According to LDA, IrNi$_{3}$ (P4/mmm) has a density of states within about 0.2 eV of the Fermi energy of 1.817 states/eV per atom, a mean Fermi velocity ⟨v$_{F}$⟩ of 2.047 10⁵ m/s, an electron spin polarization in an energy window around E$_{F}$ of -17.75 % and a highest spin magnetic moment among all atomic sites of 0.480 μB.
At the PET-OMat-S (machine-learned potential) level, RuCo2Al (Fm-3m) shows a polycrystalline shear modulus in the Voigt-Reuss-Hill approximation of 57.25 GPa, an E$_{VRH}$ of 155.8 GPa, an elastic stiffness coefficient c$_{11}$ of 205.2 GPa, an elastic stiffness coefficient c$_{12}$ of 177.2 GPa, an elastic stiffness coefficient c$_{44}$ of 131.2 GPa and a Poisson's ratio (Hill) of 0.361.